DFT results

TlLaCdSe3 (Cmcm) | r²SCAN+rVV10 | computed lowest direct bandgap 2.06 eV | computed SOC-corrected band gap 1.96 eV
Hf3Ti3In2 (Pmmm) | DFT (r2SCAN) | μ_0M 0.053 T | Fermi-level spin polarization -2 %